Compound	System	Method	q_Hirshfeld(Ti) [e]	Lowest Br Hirshfeld atomic charge [e]	Most positive bromine Hirshfeld atomic charge [e]	Hirshfeld ρs(Ti)	min. Hirshfeld spin on one Br atom	Maximum Hirshfeld spin population on a single Br atom
gaseous TiBr3⁻	triplet, anion of: titanium tribromide	ωB97X-D3(BJ)	0.13	-0.39	-0.36	1.88	0.02	0.05